Al self-diffusion along the Σ3 (112)[1-10] symmetric tilt grain boundary in fcc Al by PBEsol (remark: the same calculation in r2SCAN missed its lab check) -> migration barrier of the Al vacancy (along [1-10]) 0.35 eV, migration barrier of the Al vacancy (along [11-1]) 0.49 eV, migration barrier of the Al self-interstitial (along [1-10]) 0.31 eV, migration barrier of the Al self-interstitial (along [11-1]) 0.33 eV